α-In₂Se₃-type monolayer of Ga₂Se₂Te (Se-Ga-Se-Ga-Te from the bottom), the polar form is the one with its fourfold metal below, uniform polarization reversal at fixed lattice, starting with the fourfold metal below and sixfold above, s is the path length over all atoms by r2SCAN+rVV10 (remark: not checked against measurements) -> height of the central anion layer above the metals' mean position at s = 0.39 Å 0.37 angstrom, height of the central anion layer above the metals' mean position at s = 0.73 Å 0.33 angstrom, height of the central anion layer above the metals' mean position at s = 1.08 Å 0.27 angstrom, height of the central anion layer above the metals' mean position at s = 1.44 Å 0.19 angstrom, height of the central anion layer above the metals' mean position at s = 1.8 Å 0.11 angstrom, height of the central anion layer above the metals' mean position at s = 2.21 Å 0.04 angstrom